Computed values

HSE predicts that a SrAu₂SnS₄(101) slab (space group I222, #23) (terminated by a half layer of Au over S, from the bulk band edges) has a valence band maximum below the vacuum level of 6.00 eV.
r²SCAN predicts that a gadolinium oxyorthosilicate(001) slab (space group C2/c, #15) (terminated by Gd over O, from the bulk band edges) has a valence band maximum below the vacuum level of 5.62 eV.
r²SCAN+rVV10 gives a C₁₄H₁₃AgBF₄N₅(010) slab (space group P-1, #2) (terminated by H (out of HF) over F, F (out of HF) and H, from the bulk band edges) a valence band maximum below the vacuum level of 5.77 eV.
HSE predicts that the (101) surface of Sr2BiGaO6 (space group I4/m) (ending in half a plane of Ga over O, from the bulk band edges) has a valence band maximum below the vacuum level of 6.24 eV.